Within rev-vdW-DF2, As substituting for Se in free-standing monolayer GaSe is found to have a most stable charge state for E_F at midgap of -1 e. an adsorbed titanium atom on freestanding single-layer WSe₂ (2H phase) under a biaxial tensile strain of 4% was studied in rev-vdW-DF2, where its most stable charge state for E_F at midgap equals 1 e. Within rev-vdW-DF2, the (CH)_S substitutional defect in an isolated GaS monolayer is found to have a most stable charge state for E_F at midgap of -1 e. Within HSE06, complex of F_S and an adjacent in-plane V_S in a free-standing 2H-phase WS₂ monolayer is found to have a most stable charge state for E_F at midgap of 0.00 e, a highest thermodynamically stable charge state of 1 e and a stable charge state, min. of -1 e. Within HSE06, substrate-free 1L-InSe with one adsorbed S atom is found to have a most stable charge state for E_F at midgap of 0.00 e and a lone stable charge state of 0.00 e. Within HSE06, gallium ad-atom on a single freestanding sheet of 2H-phase MoTe₂ (remark: a charge is only barely stable) is found to have a most stable charge state for E_F at midgap of 1 e, a highest thermodynamically stable charge state of 1 e and a stable charge state, min. of -1 e. Fe-for-N substitution in a suspended h-BN monolayer was studied in dielectric-dependent range-separated hybrid r²SCAN, where its most stable charge state for E_F at midgap equals 0.00 e, its highest thermodynamically stable charge state equals 1 e and its stable charge state, min. equals -1 e. Within HSE06, substrate-free 1L 2H-MoS₂ containing an intralayer W interstitial is found to have a most stable charge state for E_F at midgap of 0.00 e, a highest thermodynamically stable charge state of 1 e and a stable charge state, min. of 0.00 e. Si adsorbed on a freestanding phosphorene monolayer was studied in r²SCAN+rVV10, where its most stable charge state for E_F at midgap equals 0.00 e. Potassium incorporated on the germanium sublattice in zinc-blende Ge₀.₅Si₀.₅ (with the pure elements as reservoirs) was studied in r²SCAN with HSE06 band edges (remark: not converged with the cell's size; not checked against measurements), where its stable charge state q at midgap E_F equals 0.00 e. In adatom defect on a suspended 1T-ZrSe₂ monolayer was studied in dielectric-dependent range-separated hybrid r²SCAN, where its most stable charge state for E_F at midgap equals 1 e, its highest thermodynamically stable charge state equals 1 e and its stable charge state, min. equals 0.00 e. Within dielectric-dependent range-separated hybrid r²SCAN, Al on S's site in free-standing monolayer 1T-HfS2 (remark: a further charge may be stable) is found to have a most stable charge state for E_F at midgap of 2 e, a highest thermodynamically stable charge state of 2 e and a stable charge state, min. of -1 e. Within HSE06, Os-for-Pt substitution in a freestanding 1T-phase PtS₂ monolayer is found to have a most stable charge state for E_F at midgap of 0.00 e, a highest thermodynamically stable charge state of 1 e and a stable charge state, min. of -1 e. Fe substituting for Mo adjacent to V_Se in free-standing monolayer 2H-MoSe₂ was studied in dielectric-dependent range-separated hybrid r²SCAN, where its most stable charge state for E_F at midgap equals 0.00 e, its highest thermodynamically stable charge state equals 1 e and its stable charge state, min. equals -2 e.